Simulation summary

ordered WS$_{0.5}$Se$_{1.5}$ (Pmm2)
functional: r2SCAN+rVV10
formation enthalpy: -0.69 eV/atom

AlNaO$_{6}$Si$_{2}$ jadeite, +0.75% equibiaxial strain in (001)
functional: HSE06@PBE
computed E$_{gap}$: 7.34 eV

ordered AlP$_{0.6}$As$_{0.4}$ (I$\bar{4}$m2)
functional: LAK
remark: doubtful
CBM effective mass: 0.41 m_e

Si2CO6 (C222)
functional: GGA-PBE
remark: doubtful
hole eff. mass (directional harmonic avg.): 2.469 m_e